Formula, Space group, Functional, Result
Ca2MgAu3Zn4, "P-4m2, #115", r2SCAN meta-GGA, unscreened plasma energy of free electrons 5.55 eV; least unscreened plasma energy over polarisations 4.54 eV; lowest plasmon 9.42 eV; plasmonic quality −ε1/ε2 at 633 nm 1.5; sunlight absorbed by an opaque piece 23 %; daylight through a 10 nm film 36 %
HfRh6In5, "Cmmm, #65", r2SCAN meta-GGA, unscreened plasma energy of free electrons 3.88 eV; least unscreened plasma energy over polarisations 3.06 eV; lowest plasmon 12.42 eV; sunlight absorbed by an opaque piece 47 %; daylight through a 10 nm film 25 %; width of hyperbolic range 0.00 eV